First-principles data

Task: estimate the a mean-field microkinetic model on r²SCAN+rVV10//rev-vdW-DF2 (worse than guessing on published processes) result for Mo-on-Mo(110) thermal ALD (Mo(C6H5CH3)2 → NH3) (doses: 10 Pa for 2 s then 100 Pa for 10 s, with 5 s purges) (remark: this model missed its lab check; the model has no sink for the precursor's carbon, so any that stays limits growth; no growth of Mo, with solid C favoured; that may be false, as this functional puts deposition too far uphill).
Answer: net growth per cycle (GPC) of Mo at 300 °C 0.00 atoms/nm² and net growth per cycle (GPC) of Mo at 400 °C 0.00 atoms/nm²

Q: What does rev-vdW-DF2 give for RuO3(OH)* dissociation to RuO4* + H* at the (10-15) surface of ruthenium?
A: The O-H separation at the saddle point for the dissociating bond is 1.38 angstrom, the rigid-slab imaginary frequency at the first-order saddle point, given as a positive number is 1348 cm^-1, the Bader charge on the adsorbate in the transition state (net) is -2.10 e and the ΔE_ZPE‡ for the forward reaction is -0.20 eV.

Q: What does PBEsol give for the band of the antisymmetric C-H stretch of CH3 bonded to Si (the lower in wavenumber of 2 such; 2 modes per cell) at the reacting site after the step SiMe3(NMe2) → SiMe3* + NMe2* on bare AlN(10-10) (cell area 0.9 nm²) (remark: the product may have lower forms)?
A: The intensity-weighted average harmonic wavenumber is 3019 cm^-1.

Q: What does r²SCAN+rVV10 give for the reaction Hf(MeCp)2Me2 → Hf(MeCp)2Me* + Me* (Hf(MeCp)2Me2 = dimethylbis(methylcyclopentadienyl)hafnium) on amorphous WO3 with 4.1 × 10¹⁴ OH/cm² (model of W native oxide) (1.46 nm² supercell) (remark: this method missed its lab check on barriers; one patch of a glass that a learned potential made)?
A: The activation barrier from the adsorbed state is 0.79 eV and the transition-state energy referenced to the reactants at infinite separation is -0.21 eV.

Q: What does r²SCAN+rVV10//rev-vdW-DF2 give for the bond-breaking step that turns adsorbed NH3 into adsorbed NH2 plus hydrogen adatom on Co/Si-terminated CoSi(100) (remark: the same calculation in rev-vdW-DF2 missed its lab check; the slab's lower magnetic state isn't used)?
A: The ETS − EIS, with the adsorbed reactant as initial state is 1.23 eV and the saddle-point energy with respect to the gaseous reactant is -0.15 eV.

Task: estimate the RPBE at r²SCAN's lattice result for the Mg–H complex (Mg_Si–H_i) in β-Si3N4 (charge 0, Cs symmetry, local vibrational mode: the highest of 3 found about its light atoms, mainly a stretch of N-H).
Answer: mode frequency (harmonic) 3266 cm^-1

Task: estimate the transition-state theory on r²SCAN+rVV10 result for the reaction HfCp(NMe2)3 → C11H22HfN3* + H* (by C-H scission; HfCp(NMe2)3 = (cyclopentadienyl)tris(dimethylamido)hafnium) at a full inhibitor layer of pyrrole (bound by pyrrole → C4H4N* + ½ H2; 4.0 per nm²), less one molecule per cell, on bare Cu(111) surface (in-plane cell area 1.48 nm², pressure of the gas 10 Pa) (remark: not checked against measurements; a product has no bond to the surface, and might desorb; assumes that the H is carried off; with estimated vibrations).
Answer: log10 of net reaction events per site per second at 150 °C, disregarding competing reactions 3.5, log10 of net reaction events per site per second at 250 °C, disregarding competing reactions 2.4 and log10 of net reaction events per site per second at 350 °C, disregarding competing reactions 1.6

Q: What does PBE0-D3(BJ)/SMD//B3LYP-D4 give for the attack of aqueous F⁻ that breaks the Ge–Ge bond of the SiGe cluster model GeH(SiH3)2-GeH3 (1 M etchant, +3 explicit H2O, direct reaction, no adduct formed) (remark: this method missed its lab check; ωB97M-V's barriers for Ge and SiGe are far above those from measured etch rates)?
A: The Gibbs free energy of activation ΔG‡ at 25 °C for the greatest climb from the reactants or any previously reached minimum is 169.7 kJ mol⁻¹ and the log10(k_Eyring/s⁻¹) per bond at 25 °C with 1 mol/L etchant is -16.9.

Q: What does r²SCAN ΔSCF on HSE06 geometries give for a Si atom (bonded to 3 Si at 2.36 to 2.49 Å; 2.1 Å from the defect's centre; 7.0 Å into the Si from the interface) at a Si vacancy (charge 0; 6.7 Å into the Si from the interface) in a stack of SiO2 layer on the (110) surface of silicon (remark: atoms' shifts narrowly missed their lab check; one small model of the interface; the frozen core made Si's shifts 12% too large in test molecules)?
A: The defect-induced shift in the Si 2p binding energy of the same atom is 0.00 eV.

Q: What does HSE06 on r²SCAN+rVV10 geometries give for a t-HfO2 (001) slab in vacuum (P42/nmc, 2 cation layers) (pristine surface, fixed symmetry, indexed using lattice parameters 3.6, 3.6 and 5.2 Å) (remark: not checked against measurements; keeps its phase only while its symmetry is held; the k-mesh can miss a band edge)?
A: The ionization energy averaged over both surfaces is 8.44 eV, the mean electron affinity of the two faces is 2.79 eV and the calculated band-gap energy (counting any surface states) is 5.64 eV.

Task: estimate the PBE0-D3(BJ)//ωB97X-D3(BJ) result for gas-phase negative ion formation via e⁻ + MnBr(CO)4 → Mn(CO)4 + Br⁻ (remark: not checked against measurements; a ground state's spin is unsure).
Answer: 0 K thermochemical threshold energy -0.03 eV

Task: estimate the scalar-relativistic r²SCAN result for an isolated neutral Zn–Ag atom pair (lowest-energy spin-unrestricted solution found).
Answer: excess of α over β electrons at an interatomic distance of 0.3 Å 1, excess of α over β electrons at an interatomic distance of 0.35 Å 1, excess of α over β electrons at an interatomic distance of 0.4 Å 1, excess of α over β electrons at an interatomic distance of 0.45 Å 1, excess of α over β electrons at an interatomic distance of 0.5 Å 3 and excess of α over β electrons at an interatomic distance of 0.6 Å 1

Task: estimate the r²SCAN+rVV10 result for SiMeCl3 adsorbed on bare W(110) (molecularly adsorbed at 0.88 per nm²) (remark: this method missed its lab check; at best metastable, as a reacted form is lower in r2SCAN+rVV10).
Answer: adsorption energy, negative when adsorption is favourable -0.78 eV

Task: estimate the r²SCAN+rVV10 result for TiCl4 on the rutile TiO2 (110) surface, bare (coverage 0.87 per nm², reacted: split into TiCl2 (on O) and 2 × Cl (on Ti), 2 Ti-Cl bonds opened) (remark: not checked against measurements; depends on the slab's thickness; other products may be lower).
Answer: reactive adsorption energy relative to the gas-phase molecule (negative = exothermic) -2.05 eV

Q: What does HSE06 on r²SCAN geometries give for slip by 1/2[1-10] on (111) in AlSb [F-43m] (in the shuffle set, under 3% compressive strain along the plane's normal, counting the work against that constant stress) (remark: not checked against measurements)?
A: The unstable stacking energy, atoms relaxed laterally as well as along the fault normal is 889 mJ/m².

Q: What does RPBE at r²SCAN's lattice give for the B–C complex (BSi–CO) in quartz (SiO2) [P3_221, no. 154] (charge +1, C1 symmetry, local vibrational mode: the 2nd highest of 4) (remark: its lab check passed, but had no case like this)?
A: The mode frequency (harmonic) is 1424 cm^-1.